[GGA-PBEsol] diffusion of the interstitial F along the coincidence interface of Al-terminated θ-CuAl2(001) with O-terminated α-quartz SiO2(0001), matched at 3:5 surface cells, rotated by 15°, SiO2 strained by 3.5% and -0.4% (remark: the same calculation in r2SCAN missed its lab check; an idealized interface): segregation energy from the same defect in bulk CuAl2 (negative if bound) = -1.78 eV